Computed values

| Formula | Space group | System | Theory | Remark | Result |
|---|---|---|---|---|---|
| isolated neutral Se–Kr atom pair | - | lowest electronic state found | scalar-relativistic r2SCAN | - | highest occupied orbital energy (0.7 Å apart) -3.60 eV; highest occupied orbital energy (0.8 Å apart) -3.71 eV; highest occupied orbital energy (0.9 Å apart) -3.84 eV; highest occupied orbital energy (1 Å apart) -3.97 eV; highest occupied orbital energy (1.1 Å apart) -4.09 eV; highest occupied orbital energy (1.2 Å apart) -4.24 eV |
| cyclo[C(CH2CH3)(SiH3)CHCHCHCH] adsorbed on Ni/Si-terminated NiSi(010) (axes b < a < c) | - | - | rev-vdW-DF2 | this method missed its lab check | adsorption energy (negative if bound) -2.72 eV; formation energy (against CH4(g), SiH4(g) and H2(g)) 4.50 eV |
| α-SnO | - | nearest-neighbor v_{O}–v_{O} pair, charge 0 | r²SCAN | such values missed their lab check | initial-state O 1s binding-energy shift from the perfect crystal (one atom 2.9 Å from the defect's centre) 0.05 eV; initial-state O 1s binding-energy shift from the perfect crystal (mean over 3 atoms 3.0 Å from the defect's centre) 0.04 eV; initial-state O 1s binding-energy shift from the perfect crystal (mean over 2 atoms 4.0 Å from the defect's centre) 0.14 eV; initial-state O 1s binding-energy shift from the perfect crystal (mean over 2 atoms 4.8 Å from the defect's centre) 0.06 eV; initial-state O 1s binding-energy shift from the perfect crystal (mean over 2 atoms 4.9 Å from the defect's centre) 0.07 eV |
| gas-phase reaction InH2(NMe2) → InH3 + MeN=CH2 | - | - | ωB97M-V//PBE0-D3(BJ) | not checked against measurements | reaction enthalpy at 298 K 108.9 kJ/mol; Gibbs energy of reaction at 298 K and 1 bar 64 kJ/mol; Gibbs energy of reaction at 500 K and 1 bar 34 kJ/mol; Gibbs energy of reaction at 700 K and 1 bar 4 kJ/mol |
| an O vacancy with added N near the interface of amorphous Al2O3 on amorphous InGaZnO4 | - | 2.4 Å into the amorphous InGaZnO4 from interface 1 | HISS | one site in one model; includes a wider rearrangement of the stack; not checked against measurements | binding energy (positive if bound) relative to a free N atom (charge +1 before and after) 3.74 eV |
| B in place of one Si atom in the top plane of the Si-terminated NbSi2(10-12) surface | - | B relaxes off the site | r2SCAN+rVV10 on rescaled rev-vdW-DF2 geometries | the same calculation in rev-vdW-DF2 missed its lab check on pure metals | substitution energy (B taken from gaseous BH3 minus 3/2 H2, Si returned to solid Si) 0.17 eV; segregation energy (from the like site 4.1 Å deep, negative if this site is favored) -0.57 eV |
| W(001)/o-Hf0.5Zr0.5O2/W(001) heterostructure with excess O at an areal density of 6.0 nm⁻² | - | mean line of the regular Hf atoms 3 to 5.5 Å from the metal in the orthorhombic Hf0.5Zr0.5O2 in a stack | PBEsol ΔSCF on r2SCAN geometries | one small model of the interface; the stack has a lower, rebuilt form; the oxide's binding energies are probably too high | difference of the Hf 4f binding energy from that of gaseous HfF4 (the solid's counted from the Fermi level, and the gas's from the vacuum level) -8.51 eV |
| reaction of MoF6 with CH3OH to form Mo(CH3O)F5 and HF in the gas phase | - | - | PBE0-D3(BJ)//ωB97X-D3(BJ) | the same calculation in ωB97M-V missed its lab check on transition metals' reaction enthalpies | reaction enthalpy at 298 K -35.6 kJ/mol |
| one In atom on free-standing monolayer h-BN with a single N vacancy | - | where it lands from above, in a periodic sheet of 71 atoms | HSE06+rVV10 on r2SCAN+rVV10 geometries | - | highest filled level relative to the vacuum (on the atom's side) -4.37 eV; lowest empty level relative to the vacuum (on the atom's side) -2.46 eV |
| isolated Ir adatom at an Ag-alloyed B-type step edge on Ir(111) (Ag in alternate edge sites) | - | - | transition-state theory on RPBE with r2SCAN+rVV10's prefactor | the same calculation in r2SCAN+rVV10 missed its lab check on barriers; the adatom is metastable, as it's lower once it enters or rearranges the surface; the added element's arrangement is assumed | rate per path of hopping along the step's foot (25 °C) 4200 s⁻¹; rate per path of hopping along the step's foot (100 °C) 230000 s⁻¹; rate per path of hopping along the step's foot (250 °C) 2.2e+07 s⁻¹; rate per path of hopping along the step's foot (400 °C) 2.7e+08 s⁻¹ |
| amorphous In-Ga-Zn oxide (In:Ga:Zn = 1:3:2) | - | Zn atom (neighbours O at 1.96, 1.96, 2.11 and 2.28 Å; nearest metal Zn at 2.74 Å; 1.66 Å from the defect) at an O vacancy (charge +1; the missing O was bonded to 1 In, 1 Ga and 1 Zn; nearest metals Zn at 1.7 Å, Ga at 1.9 Å, In at 2.6 Å, Ga at 3.0 Å and Ga at 3.0 Å) | r²SCAN | not checked against measurements; a learned potential made the glass; the isotropic part lacks core polarization; this form is never the stable one in HSE06 | isotropic ⁶⁷Zn hyperfine coupling 143 MHz; principal ⁶⁷Zn hyperfine value (smallest in size) 136 MHz; principal ⁶⁷Zn hyperfine value (middle in size) 139 MHz; principal ⁶⁷Zn hyperfine value (largest in size) 154 MHz |
| amorphous Al2O3 film surface with an areal OH density of 7.2/nm² | - | reaction O-H* + MoO2Cl2 → O-MoO2Cl* + HCl at a full inhibitor layer of dichlorodimethylsilane (bound by SiMe2Cl2 + H* → SiC2H6Cl* + HCl; 3.6 per nm²), less one molecule per cell,, 1.11 nm² cell, gas at 10 Pa | transition-state theory on rev-vdW-DF2//r2SCAN+rVV10 | not checked against measurements; one patch of a glass that a learned potential made; the slab has a lower form; with estimated vibrations | log10 of the net rate per site in s⁻¹, ignoring competing reactions (250 °C) -9.0; log10 of the net rate per site in s⁻¹, ignoring competing reactions (400 °C) -7.2; log10 of the net rate per site in s⁻¹, ignoring competing reactions (550 °C) -6.1 |
| Σ15 (5-12)[11-2] symmetric tilt grain boundary in fcc Cu | - | - | r²SCAN | - | shortest Cu-Cu distance 2.24 Å |
| chlorine-passivated Si(100)-2×1 surface with one chlorine atom on each dimer atom | - | etch step (*Si)2(*SiCl)SiCl + HCl(g) → (*Si)(*SiCl)SiCl2 + *SiH (HCl breaking the Si-Si back bond; biaxially strained by +2%), 1.23 nm² cell | r2SCAN+rVV10 | - | zero-point correction to the activation barrier (from the adsorbed state) -0.04 eV; zero-point correction to the transition-state energy (relative to the separated reactants) -0.03 eV; zero-point correction to the adsorption energy before reaction 0.01 eV; zero-point correction to the reaction energy (from the separated reactants to the product) 0.06 eV |
| gas-phase reaction Ti(NMe2)3(SH) → Ti(NMe2)3 + SH | - | - | PBE0-D3(BJ) | - | Ti-S distance to the leaving ligand in the reactant 2.363 Å; total Wiberg-Mayer bond order to the leaving ligand 0.81; relaxed force constant of the bond that breaks 156 N/m; Bader charge on the leaving ligand in the reactant -0.63 e; electronic dissociation energy to unrelaxed fragments 390 kJ/mol |
| amorphous HfO2 film surface with an areal OH density of 6.7/nm² | - | reaction O-H* + WF6 → O-WF5* + HF, 1.19 nm² cell | optB88-vdW//r2SCAN+rVV10 | r2SCAN+rVV10 missed its lab check on barriers; a higher saddle may lie on the way; a lower path may exist; one patch of a glass that a learned potential made | transition-state energy (relative to the separated reactants) -1.10 eV |
| TiSi2 | No. 70 | B_{Si}, with a the shortest axis and c the longest | PBEsol + defect scattering theory | not checked against measurements; another form has nearly the same energy | residual resistivity in the dilute limit (averaged over directions) 1.35 μΩ cm per at.% |
| amorphous SiO2 with 4.1 OH per nm² | - | reaction O-H* + RuO4 → O-RuO3(OH)* at a full inhibitor layer of benzotriazole (bound by benzotriazole + OH* → C6H4N3* + H2O; 2.1 per nm²), less one molecule per cell,, 1.45 nm² cell, gas at 10 Pa | transition-state theory on r2SCAN+rVV10 | not checked against measurements; one patch of a glass that a learned potential made; the reference layer relaxed to a lower form; the slab has a lower form; with estimated vibrations | log10 of the prefactor of the reaction from the adsorbed state in s⁻¹ (250 °C) 11.2; log10 of the rate constant of the reaction from the adsorbed state in s⁻¹ (250 °C) 0.1 |
| dissociative electron ionisation of isolated S(OH) (products: S, OH⁺, 2 e⁻) | - | - | CCSD(T)//ωB97X-D3(BJ) | not checked against measurements | thermochemical threshold energy at 0 K 16.12 eV |
| orthorhombic Pca21 HfO2 in which Al atoms clustered next to one another take 12.5% of the metal sites and 3.12% of the O atoms are removed to balance the charge | - | stress-free, Hf28Al4O62 cell, uniform polarization reversal with oxygen crossing the cation planes, through Pbcm | r2SCAN+rVV10 | not checked against measurements | switching barrier 172.0 meV per formula unit; energy of the reversed state relative to the start, with the dopants left in place 44.9 meV per formula unit; spontaneous polarization (half the charge switched along c) 82.8 μC/cm² |
| clean Ge(001)-2×1, strained by −3.0% in its plane | - | reaction SiH2Cl2(g) → SiHCl2* + H* (dissociative adsorption) at the two atoms of one dimer (bare Ge and bare Ge), 2.41 nm² cell | RPBE//r2SCAN+rVV10 | not checked against measurements | adsorption energy before reaction (negative if bound) 0.24 eV; reaction energy (from the separated reactants to the product) -0.70 eV |
| gaseous Ir(CO)3⁺ | - | singlet, cation of: tricarbonyliridium | ωB97X-D3(BJ) | - | Hirshfeld charge on the Ir atom 0.32 e; least positive Hirshfeld charge on one carbonyl ligand 0.20 e; most positive Hirshfeld charge on one carbonyl ligand 0.24 e |
| anatase TiO2 | I41/amd | Cu on Ti's site, charge -2, spin 1/2, about C2v symmetry, nucleus: Ti with 6 O at 1.83 to 2.02 Å, 2.99 Å from the atom with the most spin, mean of 4 alike | r2SCAN on HSE06 geometries | hardly checked against measurements for such a metal; in a test radical the isotropic part was over 25% off the all-electron value | isotropic ⁴⁷Ti hyperfine coupling a 0.65 MHz; axial ⁴⁷Ti hyperfine coupling b (A∥ = a + 2b) -0.14 MHz |
| amorphous In-Ga-Zn oxide (In:Ga:Zn = 1:2:1) | - | O atom (bonded to 1 Ga and 2 Zn; 3.48 Å from the defect) at an O vacancy holding two H (charge 0; as two H on metals; the missing O was bonded to 1 In, 2 Ga and 1 Zn; nearest metals Zn at 1.9 Å, Ga at 2.0 Å, In at 2.2 Å, Ga at 3.0 Å and Ga at 3.2 Å) | r²SCAN | such values missed their lab check; a learned potential made the glass; includes a lasting rearrangement of the glass | quadrupole coupling C_Q of ¹⁷O 3.41 MHz; field-gradient asymmetry η 0.79 |